According to SG4, Pb4CaTeSe4 (space group I4/m) (remark: doubtful: it includes the strain energy of another functional's geometry) has an alloy formation enthalpy from the I4/m parent compounds CaPb4Te5 and CaPb4Se5 of 15.61 meV atom⁻¹.